Calculated properties

Crystal	Case	Method	Remark	Passivation reaction energy (negative if exothermic) exchanging atoms with N2 molecules and Si (Fermi level at mid-gap of Si0.75Ge0.25) [eV]
SiO2 on strained Si0.75Ge0.25(001), lattice-matched in-plane to Si	Si dangling bond (backed by two Si and one Ge, a centre of the Pb family) with N in place of the Si near the interface, 0.9 Å into the Si0.75Ge0.25 from interface 1	r2SCAN meta-GGA	one site in one model; not checked against measurements	-1.64